DFT results

compound; symmetry; system; method; result
HfSiC2; P63mc; -; B3LYP; calculated bandgap energy 2.2 eV
TiInBr6; R-3, no. 148; -; SevenNet-l3i5 (machine-learned potential); "Voigt–Reuss–Hill shear modulus 12.29 GPa; polycrystalline Young's modulus (Hill) 29.40 GPa; VRH Poisson's ratio 0.196; aggregate compressional wave velocity V_P 2.709 km/s; v_t (polycrystal) 1.665 km/s; θ_D^el 175.9 K"
ScGaN2; P3m1, no. 156; at 6 GPa; DFT (PBEsol); "lowest optical phonon frequency at Γ (imaginary shown as negative) 146.8 cm^-1; mean high-frequency relative permittivity 6.538; direction-averaged n(0) 2.557; birefringence n_∥ − n_⊥ relative to the optic axis -0.031"
Zr6Co4AgAu; I4/mmm, no. 139; -; DFT (PBEsol); volume per atom 17 Å3/atom
Mg4SSe2Te; I-42m, no. 121; -; DFT (PBEsol); "Voigt–Reuss–Hill shear modulus 14.63 GPa; polycrystalline Young's modulus (Hill) 39.76 GPa; elastic stiffness constant C11 58.35 GPa; elastic stiffness constant C12 41.63 GPa; elastic stiffness constant C13 41.69 GPa"
KGdO2; R-3m, no. 166; -; PBEsol+SOC; magnetic moment per atom 1.7 Bohr magnetons per atom
NaLa2TlSe3S; C2/m, no. 12; C2/m order with 42% unlike pairs; DFT (r2SCAN); formation energy from the elements -1.9 eV per atom
MnNiPt6; I4/mmm, no. 139; -; MACE-MPA-0 (machine-learned potential); "Voigt–Reuss–Hill shear modulus 77.71 GPa; polycrystalline Young's modulus (Hill) 210.7 GPa; elastic stiffness constant C11 315.1 GPa; elastic stiffness constant C12 221.1 GPa; elastic stiffness constant C13 201.4 GPa; elastic stiffness constant C33 311.3 GPa"